Computed values

| Crystal | Symmetry | Theory | Remark | Enthalpy of mixing ΔH_mix from the P-62m end members Fe2P and Fe2As [meV per atom] |
|---|---|---|---|---|
| Fe6AsP2 | P-6, #174 | DFT (PBEsol) | doubtful: it includes the strain energy of another functional's geometry | -14.90 |